DFT results

formula & symmetry & method & calculated band-gap energy [eV] \\
\hline
ThSiO4 & I41/amd & HSE06 & 6.99 \\